{"formula": "reaction Mo(PhEt)* + O* → Mo(cyclo[C(CHCH3)CHCHCHCHCH])* + OH* on Mo(321)", "case": "PhEt: ethylbenzene", "xc": "optB88-vdW//rev-vdW-DF2", "remark": "this method puts whole depositions too far uphill", "reaction energy with each species adsorbed separately [eV]": 0.09}
{"formula": "clean (0001) facet of Ru", "case": "reaction RuO4 → RuO4* (between the inhibitors) at a full inhibitor layer of CF3COOH (bound by CF3COOH → C2O2F3* + ½ H2; 6.3 per nm²), 1.57 nm² periodic slab model", "xc": "optB88-vdW//r2SCAN+rVV10", "remark": "not checked against measurements; the inhibitors move aside, over an unknown barrier", "ΔE_r for forming the adsorbed products from the non-interacting reactants [eV]": -1.79}